| Formula | Space group | Theory | Remark | Excess enthalpy over a mechanical mixture of Cm In₅AlP₄Sb₂ and Cm Ga₅AlP₄Sb₂ [meV/atom] |
|---|---|---|---|---|
| In3Ga2AlP4Sb2 | Cm | DFT-HSE06 | doubtful: it includes the strain energy of another functional's geometry | 24.20 |